DFT results

compound; space group; system; theory; remark; defect's acceptor level, above the valence-band top [eV]; defect's deepest level, from the nearer band edge [eV]
Ca2ZnN2; I4/mmm; Na on Ca's site; a hydrogen-like model (on r2SCAN+rVV10's band mass); a hydrogen-like estimate; 0.08; 0.08